| formula | symmetry | system | theory | remark | result |
|---|---|---|---|---|---|
| amorphous Ga-Zn-O with Ga:Zn = 1:5 | - | Zn atom (bonded to 4 O; 2.58 Å from the defect) at interstitial H (charge +1; as a hydroxyl; nearest metals Zn at 2.4 Å, Zn at 2.4 Å, Zn at 2.5 Å, Zn at 2.6 Å and Zn at 2.8 Å) | r2SCAN | not checked against measurements; a learned potential made the glass; includes a lasting rearrangement of the glass; without the cell's charged background, about 0.2 eV higher per unit of positive charge; with the core hole its sign may differ | initial-state Zn 1s binding energy relative to the average for zinc in the defect-free film -0.01 eV; defect-induced initial-state shift in the Zn 1s binding energy of the same atom 0.26 eV |
| antiparallel bilayer of CdI2-type ZnBr2 on GaSe in AbbA CbA stacking | - | bottom-up stacking notation, uppercase anions, strained into a commensurate 1×1 cell | r2SCAN+rVV10 | not checked against measurements | valence-band maximum (VBM) energy referenced to the upper vacuum level, at a fraction 0.21 of the path from Γ to K -5.950 eV; fraction of the VBM probability density in layer 1 from the bottom 96 %; fraction of the VBM probability density in layer 2 from the bottom 4 %; CBM energy at the M point referenced to the top-surface vacuum level -3.510 eV; share of the CBM partial charge density in layer 1 from the bottom 48 %; share of the CBM partial charge density in layer 2 from the bottom 52 % |
| SiF3–NHCH3 + H3O⁺(aq) (Si–N acid hydrolysis, SiCN cluster model) | - | 3 extra explicit H2O, [etchant] = 1 M, associative pathway | ωB97M-V/SMD//B3LYP-D4 | this method missed its lab check; probably too high, as the hydronium must stay beside the bond | electronic energy of the reactant complex relative to the isolated reactants -22.6 kJ/mol; electronic energy of the first saddle point (Si–O bond formation) measured from the separated reactants -18.4 kJ/mol; electronic energy of INT1 (adduct) relative to the isolated reactants -93.7 kJ/mol; electronic energy of the second saddle point (H transfer) relative to the separated-reactant asymptote -89.1 kJ/mol; electronic energy of the second reaction intermediate (adduct) measured from the reactants at infinite separation -114.2 kJ/mol; electronic energy change from the separated reactants to the third transition state, in which the Si–N bond is cleaved and H is transferred -45.1 kJ/mol |
| GaN (gallium mononitride) | - | Ca_Ga-In_Ga, charge 0, spin 1/2, about C1 symmetry, nucleus: Ga with 4 N at 1.93 to 1.95 Å, 4.66 Å from the atom with the most spin | DD-PBE0 on HSE06 geometries | - | ⁶⁹Ga quadrupolar coupling constant CQ -5.43 MHz; integrated spin magnetization in the atom's Voronoi volume 0.004 electrons |
| amorphous SiO2/amorphous InGaZnO4 heterostructure | - | In atom (bonded to 5 O at 2.02 to 2.15 Å; 4.2 Å from the defect's centre; 4.7 Å into the amorphous InGaZnO4 from the interface) at interstitial O (charge +1; spin moment 1 μB; 2.7 Å into the amorphous InGaZnO4 from the interface) in a stack | HSE06 | one small model of the interface; includes a wider rearrangement of the stack | ground-state IAO charge of In 1.18 e |
| H-terminated diamond(111) with a single H on every uppermost C atom | - | etch step (*C)3CH + HF(g) → (*C)3CF + H2(g) (HF replacing H), A_cell = 0.88 nm² | transition-state theory on rev-vdW-DF2//r2SCAN+rVV10 | r2SCAN+rVV10 missed its lab check on barriers | log10(r/s⁻¹) for barrier crossing per vacant site from the gas at 1 Torr and 25 °C -46.1; log10(r/s⁻¹) for barrier crossing per vacant site from the gas at 1 Torr and 250 °C -24.6; log10(r/s⁻¹) for barrier crossing per vacant site from the gas at 1 Torr and 600 °C -12.9; decadic logarithm of the barrier-crossing rate constant in s⁻¹ from the adsorbed state at 25 °C -39.5 |
| the aqueous cleavage of the Si-O bond of Si(OH)F2-OSi(OH)3 (a cluster model of SiO2) by HO2⁻ (keeping its O-O bond) | - | 3 further explicit waters, etchant at 1 mol/L, associative path | LC-ωPBE-D3(BJ)/SMD//B3LYP-D4 | this method missed its lab check | free energy of the pre-reaction complex with respect to the isolated reactants at 25 °C -44.2 kJ/mol; ΔG at 25 °C from the separated reactants to the first transition state (Si–O bond formation with hydrogen transfer) -3.2 kJ/mol; Gibbs free energy of the first intermediate (adduct) relative to the separated reactants at 25 °C -43.1 kJ/mol; ΔG‡(TS2) with respect to the separated reactants for Si–O bond formation at 25 °C -3.2 kJ/mol; free energy of intermediate 2 (an adduct) with respect to the isolated reactants at 25 °C -12.8 kJ/mol; ΔG‡ of TS3 (step with 3 H transfers) with respect to the separated reactants at 25 °C 16.0 kJ/mol |
| monoclinic HfO2 | P21/c | C on O's site next to S on O's site, in its lowest form at each charge | HSE06 | its two charges lie on unlike sites or axes; not checked against measurements | (1+/0) level relative to the valence band maximum 3.05 eV; pressure coefficient of the (+1/0) transition level relative to the valence band maximum 2 meV/GPa; ∂(E_CBM − ε(+1/0))/∂P -2 meV/GPa |
| α-cristobalite SiO2(101) slab bearing 4.9 single silanols (≡Si-OH) per square nanometer of surface | - | band of the O-H stretch of weakly hydrogen-bonded OH bonded to Hf and Si (one mode per cell) at the reacting site after the step Ge-O-H* + Hf(NMe2)4 → Ge-O-Hf(NMe2)3* + HNMe2 (earlier: GeCl4 binds at O-H and loses Cl as HCl, then H2O replaces the grafted group's Cl with OH, releasing HCl (three times)), 1.6 nm² per periodic cell | PBEsol | the product may have lower forms | mean bond length ⟨r⟩ of the stretching bonds 0.983 Å |
| amorphous In-Ga-O with In:Ga = 1:2 | - | In atom (bonded to 5 O; 3.29 Å from the defect) at an O vacancy holding one H (charge +1; as H on metal; the missing O was bonded to 2 Ga; nearest metals Ga at 1.8 Å, Ga at 2.0 Å, Ga at 2.7 Å, In at 3.3 Å and In at 3.6 Å) | HSE06 on r2SCAN geometries | such values missed their lab check, which had only other elements; a learned potential made the glass | quadrupole coupling constant C_Q of ¹¹⁵In 267 MHz |
| amorphous Ga-Zn-O with Ga:Zn = 1:1 | - | Ga atom (bonded to 4 O; 3.97 Å from the defect) at an O vacancy (charge 0; the missing O was bonded to 1 Ga and 2 Zn; nearest metals Ga at 1.4 Å, Zn at 1.5 Å, Zn at 1.8 Å, Ga at 3.3 Å and Ga at 3.4 Å) | r2SCAN | such values missed their lab check; a learned potential made the glass; the sign means little, as η is near 1 | ⁷¹Ga quadrupole coupling constant (C_Q) 13.1 MHz; η (EFG) 0.94 |
| non-crystalline In2O3 | - | In atom (bonded to 6 O; 2.34 Å from the defect) at interstitial H (charge -1; as a hydroxyl; nearest metals In at 2.3 Å, In at 2.7 Å, In at 2.7 Å, In at 2.8 Å and In at 3.1 Å) | HSE06 on r2SCAN geometries | such values missed their lab check, which had only other elements; a learned potential made the glass; it may ionize in a larger cell; metals trap two of the electrons, and in HSE06 such forms are almost never as stable as charge +1; includes a lasting rearrangement of the glass | quadrupole coupling constant C_Q of ¹¹⁵In 89 MHz |
| the reaction Ti(N(CH3)2)3(Cp)* → Ti(N(CH3)2)3* + (Cp)* on Si-terminated C54-TiSi2(111) precovered with 8.8 Cl per nm² | - | 1.82 nm² cell | harmonic transition-state theory on rev-vdW-DF2 | this method missed its lab check on clean surfaces' barriers; the surface itself rearranges; counts from the reactant's rearranged layer; may include a further rebuilding of the surface; a lower path may have been missed; may be too fast, as any rise to the separated fragments isn't counted | log₁₀ of the reaction probability per gas-surface collision at 300 °C, without blocking by the layer -13.9 |
| isolated slab of 4 cation layers cleaved from bulk brookite TiO2 parallel to (210) | - | indexed in a 9.2 × 5.4 × 5.1 Å basis, double-sided H2O adsorption, 7 per side per 73 Å² cell | LDA on r2SCAN+rVV10 geometries | not checked against measurements; some molecules are loosely bound and turn easily; sensitive to the arrangement of H | absolute value of the vacuum-level discontinuity across the film 0.02 eV |
| Hf0.5Zr0.5O2 in the antipolar Pbca structure, dual-substituted on the cation sublattice with 3.12% Ca and 6.25% Ta | - | relaxed lattice parameters and positions (zero stress), one Zr15Hf14Ta2CaO64 SQS, no configurational averaging | PBEsol | not checked against measurements | shortest pseudocubic lattice parameter 5.005 Å; pseudocubic lattice parameter bpc, with apc ≤ bpc ≤ cpc 5.060 Å; longest pseudocubic lattice constant 5.232 Å |
| OH-saturated 4H-SiC(0001), each outermost Si carrying one OH | - | ordered monolayer of the aminosilane C15H36N2Si (O-H* + R-SiMe2(NMe2) → O-SiMe2R* + HNMe2, R = 11-aminoundecyl), 2.04 × 10¹⁴ molecules/cm², 1 per cell | optB88-vdW on rev-vdW-DF2 geometries | not checked against measurements; on the hexagonally stacked one of this polytype's two terraces | reaction energy per molecule relative to the uncoated surface and gas-phase molecules (negative = favorable) -1.64 eV |
| CH3CH2O on the Rh(111) surface at a hexafluoroacetylacetonate precoverage of 1.3 nm⁻² | - | 1.57 nm² cell, hfac: hexafluoroacetylacetonate | RPBE//rev-vdW-DF2 | the same calculation in rev-vdW-DF2 missed its lab check on clean surfaces | ΔEf (vs. CH4(g), H2O(g), H2(g)) 2.19 eV |
| ordered Mg0.25Zn0.75Se | P-43m | Co_Mg, ordered phase of the alloy | r2SCAN with HSE06 band edges | not converged with the cell's size; less sure for a partly filled d or f shell; a charge may not be stable; the host's gap may be too narrow; this method missed its lab check | (1+/0) level relative to the valence band maximum 0.05 eV; donor ionization energy (1+/0) 2.59 eV |
| a-InGaZnO4 (6.9 OH/nm²) | - | band of the skeletal bend at C bonded to three C and N (mixed with the skeletal bend at SiH2 bonded to N and O; the 3rd highest in wavenumber of 3 such; one mode per cell) at the reacting site before the step O-H* + O-SiH2(NHtBu)* → (O)2SiH2* + tBuNH2 (earlier: SiH2(NHtBu)2 binds at O-H and loses NHtBu as tBuNH2), 1.2 nm² per periodic cell | r2SCAN+rVV10 | not checked against measurements; one small patch, and a learned potential made the glass | IR intensity per cell from the dynamic dipole normal to the surface 0.0 km/mol |
| gas-phase abstraction Ta((CH3)3CN)(N(CH3)2)3 + OH → Ta(CH3C(CH2)(CH3)N)(N(CH3)2)3 + H2O | - | - | PW6B95-D3(BJ)//ωB97X-D3(BJ) | the same calculation in ωB97M-V missed its lab check on transition metals' reaction enthalpies | heat of reaction ΔH at 298 K -60.1 kJ/mol |
| freestanding HfO2 membrane with (001) faces and 6 cation layers, derived from the polar oIII polymorph (Pca2_1) | - | 1×2 slab, polar c axis, OH⁻ and H⁺ adsorbed on the positive and negative faces respectively (2 each), 1 Be-for-Hf substitution and 1 O vacancy, counts per 52 Å² cell, dopants mid-slab | LDA on r2SCAN+rVV10 geometries | not checked against measurements; includes a rearrangement of a face; sensitive to the arrangement of H; its sign can depend on which middle layer the dopants took | vacuum-level step change ΔΔE_vac (doped minus undoped, positive minus negative side of the polarisation) -1.61 eV |
| amorphous phase of In-Ga-Zn-O with 10:1:1 cation stoichiometry | - | In atom (bonded to 5 O; to 6 O without the defect; 2.91 Å from the defect) at an O vacancy (charge 0; the missing O was bonded to 4 In; nearest metals In at 1.7 Å, In at 2.0 Å, In at 2.5 Å, In at 2.9 Å and Zn at 3.7 Å) | r2SCAN | such values missed their lab check, which had only other elements; a learned potential made the glass; the sign means little, as η is near 1 | quadrupole coupling constant C_Q of ¹¹⁵In -174 MHz; η (EFG) 0.94 |
| wurtzite GaN (10-10) slab model (space group P63mc, 6 cation layers, no substrate) | - | dopants in the second cation layer: 1 Y for Ga in a bare 2×1 cell of 33 Å² | PBEsol on r2SCAN+rVV10 geometries | the same calculation in r2SCAN+rVV10 missed its lab check | Y segregation energy relative to the slab centre (negative if favourable) -0.209 eV per Y |
| amorphous Ga-Zn-O with Ga:Zn = 5:1 | - | Ga atom (neighbours O at 1.83, 1.86 and 1.88 Å; H at 1.56 Å; nearest metal Ga at 3.19 Å; 1.56 Å from the defect) at an O vacancy holding one H (charge +1; as H on metal; the missing O was bonded to 3 Ga; nearest metals Ga at 1.7 Å, Ga at 2.3 Å, Ga at 2.5 Å, Ga at 2.9 Å and Ga at 3.3 Å) | HSE06 ΔSCF on r2SCAN geometries | not checked against measurements; a learned potential made the glass; without the cell's charged background, about 0.2 eV higher per unit of positive charge | ΔBE(Ga 2p) relative to the Ga mean in the defect-free film -0.68 eV |